DFT results

amorphous Sn0.72Zr0.28O2 by r2SCAN (remark: a learned potential made the glass) -> dielectric constant κ (static) 16.2